At the r2SCAN level, Mo interstitial at the interstitial-type Frank partial dislocation in Si (silicon) [#227] (Burgers vector 1/3⟨111⟩, line along ⟨110⟩, fault plane (111), core structure: 5/7 ring, with every atom fourfold, one defect per 15.4 Å of line) (remark: not checked against measurements) shows an ε(+1/0) − E_VBM in the bulk of 0.08 eV. At the HSE06 on r2SCAN geometries level, interstitial Cu at the As core of the Lomer edge dislocation in GaAs [F-43m] (Burgers vector 1/2⟨110⟩, line along ⟨110⟩, glide plane (001), core structure: 5/7 ring, one defect per 16.0 Å of line) (remark: not checked against measurements; includes the potential of a charged line, which depends on the cell; the crystal between the cell's cores is strongly sheared) shows a Fermi level above the bulk VBM at which the defect at the core changes between charge states +1 and -1 of 0.57 eV. According to HSE06 on r2SCAN geometries, Si vacancy at the C-core 90° basal Shockley partial in SiC (silicon carbide) [#186] (4H polytype, Burgers vector 1/3⟨1-100⟩, line along ⟨11-20⟩, glide plane (0001), core structure: glide set, with the double-period reconstruction, one defect per 12.3 Å of line) (remark: not checked against measurements; a neighbour fills the vacancy at the core or in the bulk) has an ε(+2/+1) − E_VBM in the bulk of 1.31 eV, an ε(+1/-1) − E_VBM in the bulk of 2.05 eV, an ε(-1/-2) − E_VBM in the bulk of 2.41 eV and an ε(-2/-3) − E_VBM in the bulk of 2.68 eV.